| Crystal | Case | Theory | Remark | Electron Schottky barrier shift (positive if the effective work function rises) [eV] |
|---|---|---|---|---|
| La at Ti's lattice site in an m-HfO2(010) stack between TiN(001) electrodes | 1.0 Å from the electrode's outer plane at interface 1, at a site bonded to 5 N + 1 O, 9.4×10¹³ per cm² | DFT-r2SCAN | one site in one model; includes a wider rearrangement of the stack; only its sign was checked against measurements | -0.12 |